DFT results

We ran revTPSS on TaAu5 in P-62m (remark: doubtful: it includes the strain energy of another functional's geometry) and found that its formation energy per atom is -0.03 eV per atom.

When Ag2InGaO4 in P-31m is calculated with MACE-MPA-0 (machine-learned potential), the formation energy per atom is -1.26 eV per atom.

We ran GGA-PBEsol on Sc4CuZnGa2 in R-3m and found that its formation energy per atom is -0.51 eV per atom.

We ran BEEF-vdW on VTe5 in Cmcm and found that its formation energy per atom is -0.11 eV per atom.

We ran LDA on Hf5CN4 in R-3m and found that its formation energy per atom is -2.00 eV per atom.

When BaAu2P2 in I4/mmm is calculated with SOGGA, the formation energy per atom is -0.50 eV per atom.

We ran GGA-PBEsol on Mo5Mn3 in P4/mmm and found that its formation energy per atom is 0.15 eV per atom.

We ran r²SCAN on BaSnScNbO6 in R3m and found that its formation energy per atom is -2.96 eV per atom.

We ran BEEF-vdW on Hf2S2SeTe in P2_1/m (remark: doubtful: it includes the strain energy of another functional's geometry) and found that its formation energy per atom is -1.33 eV per atom.

We ran LDA on C6H9BF3NO in P21/c (remark: doubtful: it includes the strain energy of another functional's geometry) and found that its formation energy per atom is -0.86 eV per atom.

When Ni4Mo3WO16 in C2 is calculated with BEEF-vdW, the formation energy per atom is -1.62 eV per atom.

When antimony selenobromide in P6_3mc is calculated with LDA, the formation energy per atom is -0.55 eV per atom.